Simulation summary

When the nickel manganese selenide NiMnSe2 [P-3m1, No. 164] is calculated with r2SCAN, the mean on-site interatomic force constant (IFC) for Ni is 81 N/m, the mean on-site interatomic force constant (IFC) for Mn is 70 N/m and the mean on-site interatomic force constant (IFC) for Se is 106 N/m.
We ran HSE06 with spin–orbit coupling on holes in Sr3ZnSb2O9 [P-3m1, No. 164] and found that its Seebeck coefficient α for a doping density of 1e+18/cm³ at 900 K is 851 uV/K, its Seebeck coefficient α for a doping density of 1e+19/cm³ at 900 K is 652 uV/K, its Seebeck coefficient α for a doping density of 1e+20/cm³ at 900 K is 454 uV/K and its Seebeck coefficient α for a doping density of 1e+21/cm³ at 900 K is 257 uV/K.
When LiScP2O7 [P2_1, No. 4] is calculated with r2SCAN (remark: signs depend on the cell's orientation), the piezoelectric tensor component e14 is 0.10 C m⁻², the piezoelectric tensor component e16 is 0.09 C m⁻², the piezoelectric tensor component e21 is 0.24 C m⁻², the piezoelectric tensor component e22 is 0.10 C m⁻², the piezoelectric tensor component e23 is 0.12 C m⁻² and the piezoelectric tensor component e25 is 0.01 C m⁻².
When the potassium vanadium oxide K3V5O14 [P31m, No. 157] is calculated with r2SCAN (remark: without LO-TO splitting), the highest phonon wavenumber at q = 0 (without LO–TO splitting) is 1012 cm⁻¹.
When Sr2ZnAsP [Cmc2_1, No. 36] is calculated with HSE06 with spin–orbit coupling, the S (undoped, τ ∝ 1/DOS, 900 K) is -558 uV/K.
We ran r2SCAN on ScTiSbO6 [P-31c, No. 163] and found that its phonon free energy at 50 K is 73 meV/atom, its phonon free energy at 100 K is 72 meV/atom, its phonon free energy at 200 K is 65 meV/atom, its phonon free energy at 298 K is 51 meV/atom, its phonon free energy at 600 K is -25 meV/atom and its phonon free energy at 1000 K is -180 meV/atom.
We ran r2SCAN on Cu2InBS4 [I-4, No. 82] (remark: signs depend on the cell's orientation) and found that its EO coefficient r51 is 3.28 pm/V, its EO coefficient r13 is 3.04 pm/V, its EO coefficient r41 is 1.29 pm/V and its EO coefficient r63 is 0.21 pm/V.
We ran r2SCAN on Cu3NbSe3S [R3m, No. 160] and found that its powder d_eff is 9.16 pm/V, its largest nonlinear optical coefficient d with fundamental and second harmonic polarised in the same direction is 12.4 pm/V and its Miller δ is 0.048 pm/V.
We ran r2SCAN with spin–orbit coupling on holes in sodium terbium selenide NaTbSe2 [R-3m, No. 166] and found that its maximum PF/τ at room temperature with a Seebeck coefficient of at least 100 μV/K in magnitude is 7.3 ×10¹⁰ W/(m K² s).
We ran r2SCAN with spin–orbit coupling on electrons in barium copper scandium selenide BaCuScSe3 [Cmcm, No. 63] (remark: The undoped crystal's own electrons and holes change the coefficient by 10 μV/K or more up to 10¹⁸ per cm³ at 900 K, and the second set's often at heavier doping and lower temperature too. Those values hang on the gap, and on giving electrons and holes the same relaxation time. r2SCAN usually makes a gap too narrow. HSE06 gives these bands a gap of 1.37 eV) and found that its Seebeck coefficient α for a doping density of 1e+18/cm³ at 900 K is -406 uV/K, its Seebeck coefficient α for a doping density of 1e+19/cm³ at 900 K is -416 uV/K, its Seebeck coefficient α for a doping density of 1e+20/cm³ at 900 K is -230 uV/K and its Seebeck coefficient α for a doping density of 1e+21/cm³ at 900 K is -86 uV/K.
When ScCd3 intermetallic [P6_3/mmc, No. 194] is calculated with r2SCAN, the plasma frequency ω_p is 4.5 eV, the v_F,rms is 0.55 ×10⁶ m/s, the logarithmic average phonon frequency ω_log is 12 meV, the λ-weighted rms phonon frequency √⟨ω²⟩ is 15 meV, the λ⟨(ħω)²⟩ is 64 meV² and the median phonon energy weighted by α²F(ω)/ω is 11 meV.
When Ge2TeS2 [Cc] is calculated with r2SCAN+rVV10, the ΔH_f is -0.11 eV atom⁻¹.